{"formula": "BaPt3Ge2", "sg": "P6/mmm", "xc": "r2SCAN", "cell volume per atom [Å3/atom]": 20}
{"formula": "PdNi5Co2", "sg": "P4/mmm", "xc": "r2SCAN", "cell volume per atom [Å3/atom]": 11}
{"formula": "GaInZnCd2As2Se2S", "sg": "Cm", "xc": "r2SCAN", "cell volume per atom [Å3/atom]": 25}
{"formula": "PtCoO3", "sg": "R-3", "xc": "r2SCAN+U", "cell volume per atom [Å3/atom]": 11}
{"formula": "Zr2CN", "sg": "P63/mmc", "xc": "r2SCAN", "cell volume per atom [Å3/atom]": 13}
{"formula": "CeMo2O8", "sg": "P-3m1", "xc": "r2SCAN+rVV10", "cell volume per atom [Å3/atom]": 15}
{"formula": "MgSb2Se2S2", "sg": "P63mc", "xc": "r2SCAN+rVV10", "cell volume per atom [Å3/atom]": 24}
{"formula": "ordered Sn1.75Si0.25O", "sg": "C2", "xc": "r2SCAN", "cell volume per atom [Å3/atom]": 25}
{"formula": "La5Sr4C18", "sg": "C2/m", "xc": "r2SCAN", "cell volume per atom [Å3/atom]": 18}
{"formula": "Ru4ScSi3", "sg": "R-3m", "xc": "r2SCAN", "cell volume per atom [Å3/atom]": 13}
{"formula": "Be2GaC", "sg": "R-3m", "xc": "r2SCAN", "cell volume per atom [Å3/atom]": 10}
{"formula": "V3Ni2CuCa2O12", "sg": "C2/c", "xc": "r2SCAN+U", "cell volume per atom [Å3/atom]": 12}